DFT results

With r²SCAN on HSE06 geometries, we obtain for Hf on Al's site in wurtzite AlN (P63mc) (charge 0, spin 1/2, about Cs symmetry, nucleus: N with 4 Al at 1.87 to 1.90 Å, 3.55 Å from the atom with the most spin) a quadrupolar coupling constant CQ for nitrogen-14 of 0.13 MHz and a site spin magnetisation (Voronoi-cell integration) of 0.050 electrons.